Computed values

compound	symmetry	case	functional	result
Ta6SeS	Pm-3, cubic	-	r²SCAN	volume per atom 16.8 Å³ per atom
Ta5Fe	P4/mmm	+2.4% biaxial strain in the (100) plane, other dimensions held	LDA	net magnetic moment μ 0.06 μB per atom